Calculated properties

Calculations on HfSiC2 (11-20) (R3m, no. 160) (t_film = 9.9 Å) with HSE06@PBE yield a conduction band minimum below the vacuum level of 2.64 eV.

With GGA-PBE, we obtain for Li2ClBr (110) (P4/mmm, no. 123) (t_film = 5.3 Å) a conduction band minimum below the vacuum level of 1.67 eV.